Simulation summary

At the HISS level, the (P_Si + V_Si) complex in zinc-blende Si0.5Ge0.5 (space group F-43m) (ordered compound, not a random alloy, M_tot(q = -2) = 1 μB, M_tot(q = -3) = 0 μB) (remark: the same atoms are lower as another defect) shows a mass-weighted structural difference ΔQ = (Σ mi ΔR_i²)^½ between charge states -2 and -3 of 2.52 amu^½ Å and a maximum ionic displacement between the -2 and -3 charge states of 0.12 Å. At the HISS level, the (C_i + O_i) complex in 4H-carborundum (N↑ − N↓ equivalent to 1 μB at q = -1 and 0 μB at q = -2) shows a mass-weighted structural difference ΔQ = (Σ mi ΔR_i²)^½ between charge states -1 and -2 of 2.94 amu^½ Å and a maximum ionic displacement between the -1 and -2 charge states of 0.45 Å. At the HSE level, the (N_O + Ta_Hf) complex in m-hafnium dioxide (O site surrounded by 3 Hf atoms averaging 2.08 Å away, m_tot(q = +3) = 1 μB, m_tot(q = +2) = 0 μB, q = +2 not in its ground-state configuration) (remark: one charge is never the lowest (negative U); the pair isn't bound at some charges) shows a mass-weighted structural difference ΔQ = (Σ mi ΔR_i²)^½ between charge states +3 and +2 of 2.91 amu^½ Å and a maximum ionic displacement between the +3 and +2 charge states of 0.15 Å. At the HISS level, V_Al in theta-aluminium oxide (Al sublattice position coordinated by 4 O atoms, mean separation 1.77 Å, total spin magnetization 3 μB (charge state 0), 2 μB (charge state -1)) (remark: the spin is unsure) shows a mass-weighted structural difference ΔQ = (Σ mi ΔR_i²)^½ between charge states 0 and -1 of 1.79 amu^½ Å and a maximum ionic displacement between the 0 and -1 charge states of 0.20 Å. According to HSE, a Si vacancy near the interface of SiO2 on Si(001) (model 3) (0.5 Å into the Si from interface 1, at a site bonded to 4 Si) (remark: one site in one model; one charge is only metastable; includes a wider rearrangement of the stack; its rebonding leaves an atom further out short of a bond; this method missed its lab check; includes rebonding) has a mass-weighted atomic displacement on charge capture or emission, ΔQ (-1/-2) of 14.1 amu^½ Å. At the HSE level, an interstitial H atom near the interface of SiO2 with GaN(1-100) (within amorphous SiO2, 2.1 Å off interface 1, attached to 1 O in charge state q = +1, to 1 Ga in charge state q = -1) (remark: one site in one model; one charge is only metastable; its depth differs with its charge; this method missed its lab check; includes rebonding) shows a mass-weighted atomic displacement on charge capture or emission, ΔQ (+1/-1) of 10.8 amu^½ Å. According to HSE, vacant O site near the boundary between non-crystalline ZrO2 and non-crystalline Al2O3 (d = 0.1 Å from interface 1 into a-Al2O3, first shell 2 Al / 1 Zr) (remark: one site in one model; includes a wider rearrangement of the stack; not converged with the cell's size; a lower structure may be missing; this method missed its lab check; includes rebonding) has a mass-weighted atomic displacement on charge capture or emission, ΔQ (+2/0) of 20.8 amu^½ Å. According to r²SCAN, N_O in zircon-type ZrSiO4 (N↑ − N↓ equivalent to 0 μB at q = +1 and 1 μB at q = 0) (remark: one charge is never the lowest (negative U); the same atoms are lower as another defect; the spin is unsure) has a mass-weighted structural difference ΔQ = (Σ mi ΔR_i²)^½ between charge states +1 and 0 of 5.32 amu^½ Å and a maximum ionic displacement between the +1 and 0 charge states of 0.86 Å. According to HISS, O_i in wurtzite aluminium nitride (space group P63mc) (spin magnetic moments of 1 and 0 μB in charge states -1 and -2, respectively, metastable in charge state -2) (remark: one charge is never the lowest (negative U)) has a mass-weighted structural difference ΔQ = (Σ mi ΔR_i²)^½ between charge states -1 and -2 of 3.41 amu^½ Å and a maximum ionic displacement between the -1 and -2 charge states of 0.64 Å. According to HISS, C on Si's site next to F on O's site in α-quartz SiO2 (space group P3221) (net spin 0 μB at charge +1 and 1 μB at charge 0, in a metastable form at charge +1) (remark: it has rearranged away from the named sites) has a mass-weighted structural difference ΔQ = (Σ mi ΔR_i²)^½ between charge states +1 and 0 of 2.25 amu^½ Å and a maximum ionic displacement between the +1 and 0 charge states of 0.26 Å. At the HISS level, Al_Ti in tetragonal strontium titanium oxide (N↑ − N↓ equivalent to 2 μB at q = +1 and 1 μB at q = 0) (remark: one charge is never the lowest (negative U); depends on the cell's size; may include a distortion of the host itself) shows a mass-weighted structural difference ΔQ = (Σ mi ΔR_i²)^½ between charge states +1 and 0 of 2.76 amu^½ Å and a maximum ionic displacement between the +1 and 0 charge states of 0.18 Å. At the HISS level, K_Ga in monoclinic gallia (Ga sublattice position coordinated by 6 O atoms, mean separation 2.00 Å, total spin magnetization 1 μB (charge state -1), 0 μB (charge state -2)) (remark: one charge is never the lowest (negative U)) shows a mass-weighted structural difference ΔQ = (Σ mi ΔR_i²)^½ between charge states -1 and -2 of 2.62 amu^½ Å and a maximum ionic displacement between the -1 and -2 charge states of 0.19 Å. At the HSE level, Se_Zn in cubic zinc(II) selenide (N↑ − N↓ equivalent to 1 μB at q = +1 and 0 μB at q = 0) shows a mass-weighted structural difference ΔQ = (Σ mi ΔR_i²)^½ between charge states +1 and 0 of 4.19 amu^½ Å and a maximum ionic displacement between the +1 and 0 charge states of 0.35 Å. At the HSE level, the (As_Si + Si_i) complex in elemental silicon-I (N↑ − N↓ equivalent to 0 μB at q = +3 and 1 μB at q = +2) (remark: one charge is never the lowest (negative U); the pair isn't bound at some charges) shows a mass-weighted structural difference ΔQ = (Σ mi ΔR_i²)^½ between charge states +3 and +2 of 2.64 amu^½ Å and a maximum ionic displacement between the +3 and +2 charge states of 0.44 Å. According to r²SCAN, N_i in ordered Hf0.5Zr0.5O2 (space group Pc) (spin magnetic moments of 0 and 1 μB in charge states +5 and +4, respectively, metastable in charge state +5) (remark: one charge is never the lowest (negative U); an unsure charge correction; one charge would lose its carrier to a band; a lower structure may be missing) has a mass-weighted structural difference ΔQ = (Σ mi ΔR_i²)^½ between charge states +5 and +4 of 3.15 amu^½ Å and a maximum ionic displacement between the +5 and +4 charge states of 0.37 Å. At the DD-r2SCAN level, C on O's site in hexagonal La2O3 (space group P-3m1) (net spin 1 μB at charge +3 and 2 μB at charge +2, in a metastable form at charge +3) (remark: one charge is never the lowest (negative U)) shows a mass-weighted structural difference ΔQ = (Σ mi ΔR_i²)^½ between charge states +3 and +2 of 3.18 amu^½ Å and a maximum ionic displacement between the +3 and +2 charge states of 0.15 Å. At the r²SCAN level, As on O's site in bixbyite In2O3 (space group Ia-3) (net spin 1 μB at charge +4 and 0 μB at charge +3) (remark: it has rearranged away from the named sites; one charge is never the lowest (negative U)) shows a mass-weighted structural difference ΔQ = (Σ mi ΔR_i²)^½ between charge states +4 and +3 of 4.39 amu^½ Å and a maximum ionic displacement between the +4 and +3 charge states of 0.29 Å. At the HSE level, O_C in cubic diamond (carbon) (N↑ − N↓ equivalent to 0 μB at q = 0 and 1 μB at q = -1) (remark: the spin is unsure; may be a broken-symmetry spin state) shows a mass-weighted structural difference ΔQ = (Σ mi ΔR_i²)^½ between charge states 0 and -1 of 0.55 amu^½ Å and a maximum ionic displacement between the 0 and -1 charge states of 0.12 Å. At the r²SCAN level, Ge_Cd in sphalerite-type cadmium(II) telluride (N↑ − N↓ equivalent to 1 μB at q = +1 and 0 μB at q = 0) shows a mass-weighted structural difference ΔQ = (Σ mi ΔR_i²)^½ between charge states +1 and 0 of 3.58 amu^½ Å and a maximum ionic displacement between the +1 and 0 charge states of 0.12 Å. At the DD-r2SCAN level, Sb_Zn in wurtzite zinc(II) oxide (spin magnetic moments of 0 and 1 μB in charge states +3 and +2, respectively, metastable in charge state +2) (remark: one charge is never the lowest (negative U)) shows a mass-weighted structural difference ΔQ = (Σ mi ΔR_i²)^½ between charge states +3 and +2 of 1.72 amu^½ Å and a maximum ionic displacement between the +3 and +2 charge states of 0.19 Å. According to HSE, Bi_In in cubic indium(III) phosphide (space group F-43m) (N↑ − N↓ equivalent to 1 μB at q = +1 and 0 μB at q = 0) has a mass-weighted structural difference ΔQ = (Σ mi ΔR_i²)^½ between charge states +1 and 0 of 1.46 amu^½ Å and a maximum ionic displacement between the +1 and 0 charge states of 0.06 Å. According to HSE, interstitial O near the interface of Al2O3 on Si(001) (0.6 Å into the Si from interface 2, the lower (001) face of Si against Al2O3, bonded to 2 Si at charge 0, bonded to 2 Al at charge -2) (remark: one site in one model; one charge is only metastable; not converged with the cell's size; its depth differs with its charge; this method missed its lab check; includes rebonding) has a mass-weighted atomic displacement on charge capture or emission, ΔQ (0/-2) of 16.1 amu^½ Å. According to HSE, interstitial H near the interface of Al2O3 on As-terminated GaAs(001) (7.3 Å into the GaAs from interface 2, the lower As-terminated (001) face of GaAs against Al2O3, bonded to 1 As + 1 Ga at charge +1, bonded to 1 Ga at charge -1) (remark: one site in one model; its depth differs with its charge; this method missed its lab check; includes rebonding) has a mass-weighted atomic displacement on charge capture or emission, ΔQ (+1/-1) of 10.5 amu^½ Å. At the HSE level, interstitial O near the Al2O3/Ge(001) interface (1.5 Å into the Ge from interface 2, the lower (001) face of Ge against Al2O3, bonded to 2 Ge at charge 0, bonded to 1 Al + 2 Ge at charge -2) (remark: one site in one model; one charge is only metastable; not converged with the cell's size; this method missed its lab check; includes rebonding) shows a mass-weighted atomic displacement on charge capture or emission, ΔQ (0/-2) of 14.4 amu^½ Å.